SrAuPdSi2 (space group I-4m2, No. 119) | GGA-PBEsol | ΔE_f -0.7 eV atom⁻¹
TiCu2Sb (space group P4/mmm, No. 123) | r²SCAN+SOC | ΔE_f -0.2 eV atom⁻¹
In2GaAsBi2 (space group I-4m2, No. 119) | r²SCAN | ΔE_f -0.1 eV atom⁻¹
Pd2Cu3In3 (space group P-62m, No. 189) | SOGGA11 | ΔE_f -0.2 eV atom⁻¹
Mg3ZnSi4As8 (space group P1, No. 1) | DFT-LDA (remark: doubtful: it includes the strain energy of another functional's geometry) | ΔE_f -0.2 eV atom⁻¹
Au3Si (space group Pmm2, No. 25) | HSE | ΔE_f 0.2 eV atom⁻¹
Nb3W (space group Pm-3n, No. 223) | PET-OMat-S (machine-learned potential) | ΔE_f 0.0 eV atom⁻¹
Ca2Ag3Au3Ga4 (space group Imm2, No. 44) | HSE | ΔE_f -0.4 eV atom⁻¹